## TaRe in Pm-3m, no. 221
r²SCAN results
rise of pressure for each kelvin at fixed volume and 300 K by r2SCAN: 4.05 MPa/K

## BeAl2S4 in I-42m
r²SCAN results
rise of pressure for each kelvin at fixed volume and 300 K by r2SCAN: 1.05 MPa/K
thermoelastic relaxation strength at 300 K by r2SCAN: 3.13 parts per thousand

## calcium fluoride hydride (CaHF) in F-43m, no. 216
r²SCAN results
rise of pressure for each kelvin at fixed volume and 300 K by r2SCAN: 3.44 MPa/K